gaseous Ni(allyl)(hfac)⁻ (doublet, anion of: (allyl)(hexafluoroacetylacetonato)nickel) was studied in ωB97X-D3(BJ), where its Hirshfeld charge of the nickel atom equals 0.20 e, its Hirshfeld charge on the C3H5 (allyl) ligand equals -0.11 e, its q<sub>Hirshfeld</sub>(hfac) equals -1.09 e, its Hirshfeld spin on Ni equals 0.02, its Hirshfeld spin population of the prop-2-en-1-yl ligand equals -0.01 and its hfac ligand Hirshfeld spin population equals 0.98.
gaseous NiCl2(tmeda) (name: dichloro(tetramethylethylenediamine)nickel) was studied in ωB97X-D3(BJ), where its Hirshfeld charge of the nickel atom equals 0.28 e, its net charge on each Cl atom from Hirshfeld population analysis equals -0.37 e, its Hirshfeld charge on the tetramethylethylenediamine ligand equals 0.46 e, its Hirshfeld spin on Ni equals 1.71, its Hirshfeld spin on each Cl equals 0.07 and its Hirshfeld spin population on the tetramethylethylenediamine ligand equals 0.16.